Computed values

## B1 magnesia, Mn interstitial, with the pure elements as reservoirs
HSE06 results
remark: a lower state may be missing; the guest may have taken a host atom's site; a hybrid suits this metal reservoir poorly; not checked against measurements
formation energy with Fermi level at valence band top (charge +4): -0.97 eV

## conversion of Al(CH3)* + H* to Al* + CH4* over the rhodium (211) surface
rev-vdW-DF2 results
remark: this method puts whole depositions too far uphill
reaction energy (each species adsorbed separately): 0.18 eV